| Compound | System | Functional | Largest Cl-Nb-S angle [degrees] |
|---|---|---|---|
| gaseous NbCl5(SMe2) | name: pentachloro(dimethyl sulfide)niobium | ωB97X-D3(BJ) | 178 |